Simulation summary

Calculations on Au4Ba2GaIn2Zn in C222, no. 21 with DFT-PBEsol yield an electronic DOS in a window of about ±0.2 eV centered on the Fermi energy of 0.550 states/eV per atom. With DFT-r2SCAN, we obtain for CaRhNiGe2 in I-4m2 (on the lattice of CaRhNiSi2) an electronic DOS in a window of about ±0.2 eV centered on the Fermi energy of 0.560 states/eV per atom. With MS-B86bl, we obtain for Au2Cd3 in P-3m1, no. 164 an electronic DOS in a window of about ±0.2 eV centered on the Fermi energy of 0.330 states/eV per atom. Calculations on AlAuCaSr in Amm2, no. 38 (on the lattice of SrCaAuZn) with HSE12 yield an electronic DOS in a window of about ±0.2 eV centered on the Fermi energy of 0.630 states/eV per atom and an average band velocity magnitude at EF of 5.374 10⁵ m/s. Calculations on Ru3Ti in P63/mmc, no. 194 (on the lattice of MoRu3) with HISS (remark: doubtful) yield an electronic DOS in a window of about ±0.2 eV centered on the Fermi energy of 0.960 states/eV per atom. With DFT-PBEsol, we obtain for SrPtAuIn in R3m an electronic DOS in a window of about ±0.2 eV centered on the Fermi energy of 0.430 states/eV per atom, an average band velocity magnitude at EF of 7.428 10⁵ m/s, a Hill shear modulus of 26.83 GPa, a Hill Young's modulus EH of 70.20 GPa, a single-crystal elastic constant C11 of 138.5 GPa and a single-crystal elastic constant C12 of 77.47 GPa. Calculations on SnTa5 in Cmmm, no. 65 with DFT-HSE06 yield an electronic DOS in a window of about ±0.2 eV centered on the Fermi energy of 0.458 states/eV per atom, a Hill shear modulus of 81.56 GPa, a Hill Young's modulus EH of 215.0 GPa, a Hill-averaged Poisson ratio of 0.318, a longitudinal sound velocity vl (polycrystalline) of 4.464 km s⁻¹ and a vt (polycrystal) of 2.305 km s⁻¹. Calculations on MgPd2Pt in P4/mmm, no. 123 (-1% biaxial strain in the (001) plane) with LAK yield an electronic DOS in a window of about ±0.2 eV centered on the Fermi energy of 0.925 states/eV per atom and an average band velocity magnitude at EF of 3.890 10⁵ m/s. Calculations on GeHf2N in P63/mmc, no. 194 (-1.2% biaxial strain in the (0001) plane) with DFT-r2SCAN yield an electronic DOS in a window of about ±0.2 eV centered on the Fermi energy of 0.327 states/eV per atom, an elastic strain energy of 2.881 meV atom⁻¹ and a half-trace of the in-plane stress tensor (compression negative) of -2.566 GPa. Calculations on Al5N2P2Sb in R3m (on the lattice of Ga5N2P2Sb) with DFT-r2SCAN (remark: doubtful) yield an electronic DOS in a window of about ±0.2 eV centered on the Fermi energy of 0.151 states/eV per atom. With r²SCAN-L, we obtain for LaNiP2Pd in I-4m2, no. 119 an electronic DOS in a window of about ±0.2 eV centered on the Fermi energy of 0.370 states/eV per atom. Calculations on Te2Zr in P21/m, no. 11 with DFT-PBEsol yield an electronic DOS in a window of about ±0.2 eV centered on the Fermi energy of 0.157 states/eV per atom. Calculations on SbSrTi in I4/mmm, no. 139 (+0.5% biaxial strain in the (110) plane) with r²SCAN+SOC yield an electronic DOS in a window of about ±0.2 eV centered on the Fermi energy of 0.951 states/eV per atom, an elastic strain energy of 0.455 meV atom⁻¹ and a half-trace of the in-plane stress tensor (compression negative) of 0.518 GPa. Calculations on InMgRh2 in Fm-3m, no. 225 with DFT-HSE06 yield an electronic DOS in a window of about ±0.2 eV centered on the Fermi energy of 0.269 states/eV per atom and an average band velocity magnitude at EF of 8.653 10⁵ m/s. Calculations on C2Hf4PSb in P-6m2, no. 187 with DFT-HSE06 yield an electronic DOS in a window of about ±0.2 eV centered on the Fermi energy of 0.380 states/eV per atom. Calculations on Al2As2InN in Cm, no. 8 (at 12 GPa) with r²SCAN+SOC yield an electronic DOS in a window of about ±0.2 eV centered on the Fermi energy of 0.052 states/eV per atom.